We ran ωB97M-V/SMD//B3LYP-D4 on aqueous-phase Si–Br bond breaking induced by the HF₂⁻ ion in Si(SiH₃)₃–Br (model cluster for halogen-etched silicon) (1 additional explicit water molecule(s), etchant 1 mol/L, associative pathway) (remark: this method missed its lab check; no saddle was found, so a constrained structure stands in for it; with so few waters the separated reactants lie too high, so the etchant seems too reactive) and found that its ΔE‡_el (separated reactants → TS1, Si-F bond formation) is -24.5 kJ mol⁻¹ and its electronic energy ΔE of the second TS (rupture of the Si–Br bond) measured from the separated reactants is -72.3 kJ mol⁻¹.
When the cleavage of the Si–Si bond in the Si cluster model Si(SiH₃)₂(OH)-SiH₃ by NH₃ in water (explicit solvation by 3 further H2O, 1 mol dm⁻³ etchant, by an associative mechanism) is calculated with ωB97M-V/SMD//B3LYP-D4 (remark: this method missed its lab check; no saddle was found, so a constrained structure stands in for it), the ΔE‡_el (separated reactants → TS1, Si-N bond formation) is -8.6 kJ mol⁻¹ and the electronic energy of transition state 2, where the silicon–silicon bond breaks, relative to infinitely separated reactants is 49.7 kJ mol⁻¹.
We ran ωB97M-V/SMD//B3LYP-D4 on the reaction SiF₃-SiH(SiH₃)₂ + OH⁻ (Si-Si cleavage, aqueous, Si cluster model) (explicit solvation by 3 further H2O, 1 mol dm⁻³ etchant, by an associative mechanism) (remark: this method missed its lab check; no saddle was found, so a constrained structure stands in for it) and found that its relative electronic energy of TS1 (Si–O formation and H transfer, separated reactants set to zero) is -31.3 kJ mol⁻¹.
When F⁻ attack on a Sc(OH)F(H₂O)-OSc(OH)₂(H₂O) cluster representing Sc₂O₃ with Sc–O bond rupture in aqueous medium (3 additional explicit water molecules, 1 M etchant, pathway in which the metal first binds the incoming group) is calculated with ωB97M-V/SMD//B3LYP-D4 (remark: this method missed its lab check; includes the metal's uptake of water; the metal may hold too few waters; forms with a further bridge, which can be much lower, were left out), the ΔE‡_el (separated reactants → TS1, Sc-F bond formation) is -143.3 kJ mol⁻¹ and the electronic energy ΔE of the second TS (rupture of the Sc–O bond) measured from the separated reactants is -136.6 kJ mol⁻¹.
When the reaction Si(SiH₃)F₂-SiH₃ + HF₂⁻ (Si-Si cleavage, aqueous, Si cluster model) (1 additional explicit water molecule(s), etchant 1 mol/L, associative pathway) is calculated with ωB97M-V/SMD//B3LYP-D4 (remark: this method missed its lab check; no saddle was found, so a constrained structure stands in for it; with so few waters the separated reactants lie too high, so the etchant seems too reactive), the relative electronic energy of TS1 (Si–F formation and H transfer, separated reactants set to zero) is -26.3 kJ mol⁻¹.